First-principles data

Calculations on cubic Cs₃Pb₄Cl₁₂ (Im-3) with r²SCAN+rVV10 yield an imaginary part of the dielectric constant due to interband transitions at 3 eV of 0.54 and an imaginary part of the dielectric constant due to interband transitions at 5 eV of 3.2. With r²SCAN+U, we obtain for trigonal AgNiCrF₆ (P-31c) a magnetic moment of 0.11 μB per atom.